DFT results

PET-MAD-S 1.6 (machine-learned potential) predicts that magnesium boron nitride (Mg3BN3) (P4/mmm) has a formation energy of -1.02 eV per atom.
DFT (LDA) predicts that magnesium telluride (MgTe) (R-3m) has a formation energy of -0.78 eV per atom. In experiments on MgTe (wurtzite, P63mc), the formation enthalpy is -209.3 kJ/mol, or -1.085 eV/atom (298 K).
DFT-r2SCAN gives Sn3Au6In2Sr4Ge5 (Fmm2) a formation energy of -0.51 eV per atom.
SevenNet-l3i5 (machine-learned potential) predicts that Zn2Fe (Cmcm) has a formation energy of -0.05 eV per atom.
vdW-DF-cx predicts that AgCuCl8 (C2) (remark: doubtful: it relaxed to a cell whose proportions differ from the given one's by over 8%) has a formation energy of -0.52 eV per atom.
DFT-HSE06 gives InHf5 (P4/mmm) (remark: doubtful: it includes the strain energy of another functional's geometry) a formation energy of -0.06 eV per atom.
TM gives NaCsPH (P3m1) (remark: doubtful: it includes the strain energy of another functional's geometry) a formation energy of -0.37 eV per atom.
DFT (LDA) predicts that Rh3Ni (Pmmm) (remark: doubtful: it includes the strain energy of another functional's geometry) has a formation energy of 0.04 eV per atom.
MACE-MPA-0 (machine-learned potential) gives lutetium tantalate (LuTaO4) (I41/a) a formation energy of -3.45 eV per atom.
DFT-PBEsol gives Be2SnSiAs4 (I-4) a formation energy of -0.17 eV per atom.
DFT (LDA) predicts that MgTi4InN2 (P-6m2) (remark: doubtful: it includes the strain energy of another functional's geometry) has a formation energy of -1.37 eV per atom.
PET-OMat-S (machine-learned potential) predicts that AlCuNi (Cmcm) has a formation energy of -0.41 eV per atom.